Calculated properties

We ran PBE0-D3(BJ)//ωB97X-D3(BJ) on H atom loss on electron ionization of gaseous C₂H₃Cl leaving a rearranged CHClCH⁺ cation and 2 free electrons (parent molecule: chloroethylene) and found that its thermochemical reaction threshold ΔE(0 K) is 12.63 eV. We ran transition-state theory on HSE06-D3(BJ)//r²SCAN+rVV10 on BCl3 adsorbed on amorphous Al₂O₃ with 7.2 OH per 100 Å² of surface (in-plane cell area 1.11 nm², pressure of the gas 10 Pa) (remark: not checked against measurements; includes a surface proton's move; one patch of a glass that a learned potential made; the slab has a lower form) and found that its log10 θeq of the intact molecule at 250 °C, neglecting reactions is 0.0. We ran r²SCAN on a Zn atom (bonded to 4 O; 3.16 Å from the defect) at an O vacancy (charge 0; the missing O was bonded to 2 In, 1 Ga and 1 Zn; nearest metals Ga at 1.4 Å, In at 2.0 Å, Zn at 2.5 Å, In at 2.7 Å and Zn at 3.2 Å) in InGaZnO₄ (amorphous) (remark: not checked against measurements; a learned potential made the glass; with the core hole its sign may differ) and found that its initial-state Zn 1s core-level shift (CLS) from the mean Zn binding energy in the defect-free film is -0.33 eV and its Zn 1s BE shift (initial state only, same atom, defective minus pristine) is -0.12 eV. When an In atom (bonded to 5 O at 2.04 to 2.36 Å) in a-In–Ga–Zn–O with cation ratio In:Ga:Zn = 2:1:2 (pristine, quenched model 3) is calculated with r²SCAN with semicore states (remark: such values missed their lab check, which had only other elements; a learned potential made the glass), the indium-115 quadrupolar coupling C_Q is -206 MHz. We ran LDA on wurtzite GaN with Y on 16.7% of the cation sites ((0001) film at -1% biaxial strain, one quasi-random Ga40Y8N48 cell, lowest unconstrained path found for polarization reversal in 48 formula units) (remark: not checked against measurements) and found that its polarization switching barrier is 97.7 meV per formula unit. When gaseous GeMe2Cl2 (name: dichlorodimethylgermane) is calculated with binary-encounter-Bethe (BEB) theory on Hartree-Fock orbitals with an ωB97M-V threshold (remark: not checked against measurements), the rate coefficient for ionization by electron impact (Maxwell–Boltzmann distribution, k_BT_e = 2 eV) is 2.2e-16 m³/s, the rate coefficient for ionization by electron impact (Maxwell–Boltzmann distribution, k_BT_e = 3 eV) is 2.2e-15 m³/s, the rate coefficient for ionization by electron impact (Maxwell–Boltzmann distribution, k_BT_e = 5 eV) is 1.7e-14 m³/s and the rate coefficient for ionization by electron impact (Maxwell–Boltzmann distribution, k_BT_e = 10 eV) is 9.8e-14 m³/s. When Si at the Σ5 (310)[001] symmetric tilt grain boundary in fcc Rh (substituting for Rh 0.6 Å from the boundary plane, one solute atom per 0.91 nm²) is calculated with r²SCAN (remark: this method missed its lab check), the solute segregation energy, referenced to a substitutional site in bulk Rh (negative values favour segregation) is -0.65 eV. We ran r²SCAN+rVV10 on lone magnesium atom on a free-standing one-layer 1T-SnS₂ membrane with one missing S atom in the top face (remark: not checked against measurements; a lower state that displaces an atom of the sheet isn't counted) and found that its penetration barrier through the sheet from the most stable site is 2.24 eV. We ran ωB97M-V//ωB97X-D3(BJ) on the gas-phase dissociative ionization e⁻ + SiHFClBr → SiHClBr + F⁺ + 2 e⁻ (remark: not checked against measurements) and found that its thermochemical reaction threshold ΔE(0 K) is 24.02 eV. When Cl⁻ production by DEA to gas-phase SiHClI₂ with SiHI₂ as the neutral fragment is calculated with CCSD(T)//ωB97X-D3(BJ) (remark: not checked against measurements), the thermochemical reaction threshold ΔE(0 K) is 0.92 eV. We ran r²SCAN+rVV10 on As(OEt)3 adsorbed on bare Cu(111) (coverage 0.67 per nm², intact) (remark: at best metastable, as a reacted form is lower in r2SCAN+rVV10) and found that its distortion energy of the surface on adsorption is 0.06 eV, its deformation energy of the adsorbate is 0.06 eV, its interaction energy (E_int) of the distorted fragments, adsorbate and surface is -1.78 eV and its change in nonlocal dispersion energy on adsorption is -0.79 eV. We ran HSE06 on oxygen vacancy near the a-HfO₂/a-In₃GaZn₂O₈ interface (layer: amorphous HfO₂, distance from interface 1: 2.0 Å, bonded atoms: 2 Hf + 1 Zn) (remark: one site in one model) and found that its total spin moment in charge state +2 is 0.00 μ_B and its shortest Zn-Hf distance across the vacancy in charge state +2 is 3.44 Å. We ran HISS on Tc on Ga's site in β-Ga2O3 (C2/m) (on the Ga site with 4 O neighbours at a mean 1.84 Å, net spin 1 μB at charge +3 and 2 μB at charge +2, in a metastable form at charge +2) (remark: such values missed their lab check) and found that its structural relaxation energy of the q = +3 state from the atomic positions of the q = +2 state is 1.19 eV, its SHR in charge state +3, from the geometry of charge state +2 is 26, its effective mode energy in charge state +3, one-dimensional +3/+2 configuration coordinate is 40 meV, its structural relaxation energy of the q = +2 state from the atomic positions of the q = +3 state is 1.25 eV, its SHR in charge state +2, from the geometry of charge state +3 is 27 and its effective mode energy in charge state +2, one-dimensional +3/+2 configuration coordinate is 41 meV. We ran r²SCAN-D4/SMD//B3LYP-D4 on In–As bond oxidation in InCl₂(H₂O)-AsH₂ (InAs cluster model) by aqueous Br₂ (etchant conc. 1 M, single-step oxidation, 3 added explicit H₂O) (remark: this method missed its lab check; no saddle was found, so a constrained structure stands in for it; in ωB97M-V/SMD it lies below a neighboring minimum, so is no barrier from that side; includes the metal's uptake of water; the metal may hold too few waters) and found that its Gibbs energy of activation Δ‡G at 25 °C referenced to the separated reactants (In–Br and As–Br bond making, In–As and Br–Br bond breaking) is 13.0 kJ mol⁻¹. We ran PBE0-D3(BJ)//ωB97X-D3(BJ) on the gas-phase dissociative electron attachment e⁻ + BCl2(OH) → BCl2 + OH⁻ (remark: not checked against measurements) and found that its thermochemical reaction threshold ΔE(0 K) is 4.55 eV. We ran RPBE//r²SCAN+rVV10 on the reaction N-H* + HfI4 → N-HfI3* + HI (first ligand exchange) on β-Si₃N₄(0001) terminated with 6.0 NH₂ and 6.0 NH groups per nm² (1.50 nm² simulation cell) (remark: not checked against measurements) and found that its E_rxn (separated products vs. separated reactants) is 0.90 eV, its reaction energy at the most stable site found, from separated reactants to separated products is 0.49 eV, its reaction energy ΔE, separated reactants → adsorbed products (before desorption) is 0.95 eV and its energy needed to release the adsorbed product into the gas phase is -0.06 eV.